When a (100) film of SrMgAg (about 9 Å thick (on the ordered crystal's own axes), with Cd for the outermost Ag) is calculated with PBEsol, the E_vac − E_F is 3.11 eV.
When a neutral O vacancy (V_O) (6-fold site) in LaCuO₃ in Imma (40-atom supercell) is calculated with HSE12s, the D(E) averaged from about 0.4 eV below to about 0.4 eV above E_F is 0.156 states/eV per atom.
When a La₂NiCuO₆(11-20) slab in R-3 (5.4 Å slab) is calculated with PET-OMat-S (machine-learned potential), the surface energy σ is 0.70 J/m².
We ran r2SCAN+D3(BJ) on a neutral Li interstitial in NaLa2IrO6 in P21/c (40-atom cell, from the pure elements) (remark: doubtful: it includes the strain energy of another functional's geometry) and found that its defect formation energy is -1.43 eV.
When CsAsH in C2/m is calculated with r2SCAN+D3(BJ)+SOC, the electron effective mass m* is 0.48 m_e.
We ran LDA on Zr₂TiNi in P4mm and found that its D(E) averaged from about 0.2 eV below to about 0.2 eV above E_F is 1.077 states/eV per atom and its mean carrier speed at the Fermi energy is 2.418 10⁵ m/s.
When Zr₃Sc₅Pb₈ in Cm is calculated with optB86b-vdW, the D(E) averaged from about 0.4 eV below to about 0.4 eV above E_F is 0.628 states/eV per atom.
When VW2Si6 in C222 is calculated with TASK, the calculated band gap is 0.00 eV.
We ran SevenNet-0 (machine-learned potential) on Pt8Sb in I4/mmm and found that its B_0 is 217 GPa.
We ran r2SCAN on K substituting for Ba (site 1 of 2) in Ba3YHf2O9 in P-3m1 (16.7% K) and found that its cell length a is 6.020 angstrom, its unit-cell edge length c is 7.368 angstrom, its average distance from the dopant site to its 12 nearest neighbors is 3.031 angstrom and its volumetric strain based on volume per atom is -0.144 %.
We ran r2SCAN on the (100) surface of Cu2Ge in P4/nmm (9.2 Å film) and found that its D(E) averaged from about 0.2 eV below to about 0.2 eV above E_F is 0.466 states/eV per atom.
We ran r2SCAN on Rh substituting for Mo in Mo in Im-3m (1 in 32) and found that its cell length a is 3.147 angstrom, its average distance from the dopant site to its 8 nearest neighbors is 2.765 angstrom and its volumetric strain based on volume per atom is -0.372 %.
When a BaPd₅Ga₂(100) slab in Immm (9.9 Å slab) is calculated with r2SCAN, the average nearest-neighbour interatomic distance is 2.572 angstrom, the separation of the film's two opposite outermost atomic planes is 8.609 angstrom and the separation of the closest pair of atoms is 2.376 angstrom.
We ran BEEF-vdW on the (11-20) surface of Cd2Zn3S2Se3 in R3m (6.0 Å film) and found that its ionization potential is 6.02 eV.
When ZnSnPSb in Cc is calculated with PET-OMat-S (machine-learned potential), the B_0 is 49 GPa.
When TiMoCu in P4/nmm is calculated with MACE-MPA-0 (machine-learned potential), the mean atomic volume is 14.8 Å³/atom.
When a 2D sheet of SnPt₃S₄Se₄ in Cm (number of layers: 2) is calculated with r2SCAN+D3(BJ) (remark: doubtful), the ionization potential is 6.04 eV.
We ran PET-MAD-S 1.6 (machine-learned potential) on a LaY₅Sb₆(010) slab in C2/m (19.6 Å slab) and found that its surface energy σ is 1.14 J/m².
We ran r2SCAN on Pd₂Au₂Zn in Fmmm and found that its mean atomic volume is 15.5 Å³/atom.
We ran DD-r2SCANH on Ba2MnAs2O8 in P-1 and found that its calculated largest energy gap near the Fermi level is 5.266 eV, its calculated HOMO-LUMO energy gap ΔE_HL is 5.266 eV and its max. atomic spin moment m_s is 4.406 μB.
When a sheet of TaTe2 in R3m (2 layers) is calculated with r2SCAN+D3(BJ), the average nearest-neighbour interatomic distance is 2.793 angstrom, the thickness between the outermost atoms is 10.59 angstrom and the average interlayer spacing is 6.963 angstrom.
When a MoCr(010) slab in Cmmm (12.8 Å slab) is calculated with r2SCAN, the E_vac − E_F is 4.62 eV.
When a neutral Cs vacancy (5-fold site) in Cs3MnO3 in P1 (28-atom cell) is calculated with PBEsol (remark: doubtful), the calculated largest energy gap near the Fermi level is 0.615 eV.
We ran LDA on S substituting for O (site 1 of 2) in Ir2CuO6 in P42/mnm (1 in 24) and found that its D(E) averaged from about 0.4 eV below to about 0.4 eV above E_F is 0.658 states/eV per atom.
We ran SCAN+rVV10 on a TiNbV(110) slab in P4/nmm (6.7 Å slab) (remark: doubtful: it includes the strain energy of another functional's geometry) and found that its surface energy σ is 2.38 J/m².
We ran optPBE-vdW on Ga substituting for Zn (site 3 of 3) in Ba2PdZn4Ge3 in C222 (1 in 12) (remark: doubtful: it includes the strain energy of another functional's geometry) and found that its substitution energy E_sub is -0.19 eV.
We ran rSCAN on Zr2CoNiPd2Ge3 in Amm2 (remark: doubtful: it includes the strain energy of another functional's geometry) and found that its ΔE_f is -0.57 eV atom⁻¹.
We ran PBEsol on EuCdSn in P6₃mc and found that its cell length a is 4.887 angstrom and its unit-cell edge length c is 7.587 angstrom.
When Co substituting for Ga in Ti2GaC MAX phase in P63/mmc (1 in 8) is calculated with HSE06, the D(E) averaged from about 0.4 eV below to about 0.4 eV above E_F is 0.321 states/eV per atom, the DOS spin polarization near E_F is 3.69 %, the total spin magnetic moment of the cell is 2.634 μB and the max. atomic spin moment m_s is 2.480 μB.
We ran PET-MAD-S 1.6 (machine-learned potential) on a Ti₆ZnTe₂(10-10) slab in P-62m (18.3 Å slab) and found that its surface energy σ is 1.38 J/m².
We ran PBEsol on a ScHfSn(100) slab in P4/nmm (12.5 Å slab) and found that its E_vac − E_F is 3.78 eV.
When Sb₄O₇ in P-1 is calculated with GAM (remark: doubtful: it includes the strain energy of another functional's geometry), the ΔE_f is -1.23 eV atom⁻¹.